DFT results

vdW-DF-cx gives Sr3Zn6Al3Si2Ge in C2 (remark: doubtful: it includes the strain energy of another functional's geometry) an enthalpy of mixing ΔH_mix from the Imm2 end members SrZn₂AlSi and SrZn₂AlGe of 0.604 meV atom⁻¹.